Formula & Space group & System & Method & Remark & Ionization energy [eV] \\
\hline
Al$_3$PAs$_2$ & I$\bar{4}$m2 & (100) surface, 7.9-Å-thick slab & DFT-LDA & - & 5.64 \\
KZnP & - & (11-20) film, about 10 Å thick (on the ordered crystal's own axes), with Cs for the outermost K & HISS & - & 3.69 \\
Ag$_2$HgGeSe$_4$ & I$\bar{4}$2m & (100) surface, 14.7-Å-thick slab & optPBE-vdW & - & 5.99 \\
MgHgZnS$_3$ & Imm2 & (100) surface, 7.9-Å-thick slab & HSE12s & - & 6.46 \\
Y$_2$Sc$_2$AlN$_5$ & C2/m & (100) surface, 14.1-Å-thick slab & r2SCAN+SOC & - & 2.78 \\
TaMo₃ReS₁₀ & - & W_Mo center (site 3 of 3) in a sheet, on 1 of 6 sublattice sites & optB88-vdW & - & 5.50 \\
HfWO4 & I41md & (110) surface, 7.2 Å film & HSE & - & 4.51 \\
CsInVCl$_6$ & P312 & (11$\bar{2}$0) surface, 9.8-Å-thick slab & HISS & not the ground state; doubtful: the result may owe much to the strain of another method's geometry & 6.54 \\
CsLaTe$_2$ & R3m & (11$\bar{2}$0) surface, 9.3-Å-thick slab & r²SCAN & - & 4.44 \\
germanium telluride & - & $\mathrm{Se_{Te}}$ in a sheet, 11.1% Se substitution & HSE & doubtful & 5.84 \\
Pb2SeTe & I41/amd & (100) surface, 15.7 Å film & SCAN & - & 4.60 \\
ZrSe$_2$Cl$_2$ & - & sheet & TPSS & - & 5.94 \\
KBiSe$_2$ & R3m & (11$\bar{2}$0) surface, 6.3-Å-thick slab & r²SCAN & - & 4.62 \\
MgHgS$_2$ & Cm & (010) surface, 10.3-Å-thick slab & HSE & - & 6.61 \\
Ag$_2$PdO$_2$ & C2/m & (110) surface, 5.6-Å-thick slab & HSE & - & 6.10 \\
PbB$_2$Se$_4$ & I422 & (100) surface, 3.7-Å-thick slab & r2SCAN+rVV10 & - & 5.43 \\
strontium orthogermanate & Fddd & (010) surface, 7.8-Å-thick slab & r²SCAN & - & 5.56 \\
fergusonite gadolinium niobate & - & (010) surface, 16.5-Å-thick slab & HISS & - & 8.75 \\
Fr$_4$RbBr$_5$ & Immm & (100) surface, 10.2-Å-thick slab & r²SCAN & - & 5.51 \\
Rb$_4$GaI$_5$ & I4 & (100) surface, 22.5-Å-thick slab & SG4 & - & 4.87 \\
Ca2Hf3O8 & C2/m & (100) surface, 15.7 Å film & GGA-PBEsol & - & 4.38 \\
RbBaBr$_3$ & Pmmn & (100) surface, 9.8-Å-thick slab & r2SCAN+rVV10 & - & 6.16 \\
RhNbO$_4$ & P2/c & (001) surface, 12.8-Å-thick slab & r²SCAN & - & 6.07 \\
MgVI$_4$ & P2/m & sheet, thickness 1 layer & MS1 & - & 5.33 \\